Computed values

1. a-SnO2, reaction Sn-O + H2 → Sn-H + H-O of one molecule with one Sn-O bond, Sn–O bond length 2.05 Å (one bond, chosen for a low-energy TS), attacked Sn 5-fold coordinated by O, leaving O 3-fold coordinated by Sn, bond angles 102° and 131° relative to the reacting bond, structure without the molecule, before it comes: r2SCAN+rVV10 (remark: a learned potential made the glass) net atomic charge on the attacked Sn (Bader) 2.50 e, partial charge (Bader) on the leaving O -1.26 e